Simulation summary

Compound, System, Method, Remark, Minimum bond length from adsorbed-species aluminum to surface molybdenum [Å], Minimum bond length from adsorbed-species carbon to surface molybdenum [Å], Longest Al-C bond length in the adsorbate [Å]
adsorbed Al(CH3)3 on Mo(110) with preadsorbed F at 7.1 atoms/nm², lateral cell area: 1.12 nm², rev-vdW-DF2, "the layer rearranges into a higher form than its reference, and a lower one may exist", 2.68, 2.55, 2.02